OFR2 predicts that rhombohedral HfCdF6 (No. 148) has a volume of 18.3 Å3/atom.
optB86b-vdW predicts that tetragonal Hg3RhHf2 (No. 99) has a volume of 19.8 Å3/atom.